Q: What does PBEsol give for YFe$_2$GeSi in I4mm (under biaxial strain of +1.5% in the (001) plane)?
A: The cell length a is 3.996 Å, the c-axis length is 9.498 Å, the D$_{calc}$ is 6.597 g/cm^3, the mean nearest-neighbour (NN) spacing is 2.420 Å, the shortest Si nearest-neighbour distance is 2.240 Å and the longest Si–neighbour distance in the first coordination sphere is 2.240 Å.

Task: estimate the r2SCAN+D3(BJ) result for PtS$_2$ in P6$_3$mc (under biaxial strain of +0.8% in the (0001) plane).
Answer: lattice strain Δd/d$_0$ of the (0001) planes -0.983 %